DFT results

Compound; Space group; Case; Method; Remark; Result
a-HfO2 slab with 6.7 surface OH per nm²; -; "reaction Hf(NMe2)4 → HfC8H24N4(H)* (in which the surface's O-H bond parts, with what it took from the surface in brackets; Hf(NMe2)4 = tetrakis(dimethylamido)hafnium) at a full inhibitor layer of 3-hexyne (bound by hexyne + H* → C6H11*; 2.5 per nm²), slab cell with a surface area of 1.19 nm²"; r2SCAN+rVV10; "not checked against measurements; a product has no bond to the surface, and might desorb; one patch of a glass that a learned potential made"; energy of the adsorbed products relative to the separated reactants -0.41 eV
the product complex of the gas-phase abstraction RhF6 + SiH3 → RhF5 + SiH3F; -; triplet; ωB97X-D3(BJ); -; "ΔS(298 K, 1 bar) relative to separated reactants -129.3 J/(mol K); Hirshfeld charge of the first reactant fragment -0.29 e; spin density summed over the first reactant's atoms 2.00"
Al0.67Sc0.33N, layered hexagonal, buckling suppressed by constraint, Lu dopant on 16.7% of cation sites; -; relaxed lattice parameters and positions (zero stress), one Al24Sc16Lu8N48 SQS, no configurational averaging; HSE06 on r2SCAN+rVV10 geometries; not checked against measurements; "valence band offset relative to the wurtzite phase (anion-aligned) 1.20 eV; ΔCBM vs. wurtzite, anion alignment -0.71 eV"
(110) face of tantalum with one manganese atom incorporated substitutionally in its first atomic layer; -; -; RPBE on rescaled rev-vdW-DF2 geometries; "the same calculation in rev-vdW-DF2 missed its lab check on pure metals; a lower magnetic state may have been missed; reference state: a lower magnetic state may have been missed"; segregation energy ΔE_seg referenced to a like site 4.6 Å beneath the surface (negative values favour this site) 0.07 eV
diamond cubic silicon; #227; rhodium interstitial (Rh(i)), charge 0, spin 1/2, about C2v symmetry, nucleus: Si with 4 Si at 2.34 to 2.39 Å and 1 Rh at 2.50 Å, 2.5 Å from the atom with the most spin, mean of 2 alike; PBEsol on HSE06 geometries; "not a gapped ground state in this method; sensitive to the k-mesh; the isotropic part lacks core polarization"; "²⁹Si a_iso -5.67 MHz; axial component b of the ²⁹Si hyperfine tensor (A∥ = a + 2b) -5.61 MHz"
amorphous HfO2 sandwiched between TiN(001) electrodes with 5.2 additional O atoms/nm²; -; "Hf atom (bonded to 6 O at 1.98 to 2.21 Å; 2.1 Å from the defect's centre; 5.4 Å into the amorphous HfO2 from the electrode's outer plane) at an O vacancy (4.2 Å into the amorphous HfO2 from the electrode's outer plane) in a stack"; LAK ΔSCF on r2SCAN geometries; "atoms' shifts narrowly missed their lab check; one small model of the interface; the stack has a lower, rebuilt form; includes a wider rearrangement of the stack; the shift's zero is unsure by a few tenths of an eV; the frozen core made Hf's shifts 21% too large in test molecules"; Hf 4f core-level shift (CLS) referenced to the average binding energy 3 to 5.5 Å from the metal in amorphous HfO2 with the defect absent -0.15 eV
the reaction HCHO* → CH2* + O* on Ru(0001); -; -; rev-vdW-DF2; this method missed its lab check; "activation energy from the adsorbed reactant 0.83 eV; energy of the activated complex relative to the reactant in the gas phase -0.56 eV"
an O vacancy near the interface of Si4O5N2 on Si(001); -; 2.8 Å into the amorphous Si4O5N2 from interface 1, at a site bonded to 2 Si; DFT-r2SCAN; "one site in one model; one charge is only metastable; the same calculation in HSE06 missed its lab check"; E(+2/+1) − E_V, with E_V of Si -0.68 eV